First-principles data

With r2SCAN, we obtain for CaLaCuGaO5 [Cm] a me* (DOS) of 2.9 mₑ, an effective DOS Nc (T = 300 K) of 1.3e+20 per cm³, a CB1–CB2 separation within the CBM spin channel of 2.82 eV, a hole mass of 0.65 mₑ, a hole density-of-states effective mass of 1.9 mₑ and a hole effective density of states (Nv) at 300 K of 6.5e+19 per cm³.
With r2SCAN, we obtain for CeMgPa2O8 [I-4m2] a me* (DOS) of 21 mₑ, an effective DOS Nc (T = 300 K) of 2.4e+21 per cm³, a CB1–CB2 separation of 0.00 eV, a hole mass of 1.9 mₑ, a hole density-of-states effective mass of 3.2 mₑ and a hole effective density of states (Nv) at 300 K of 1.4e+20 per cm³.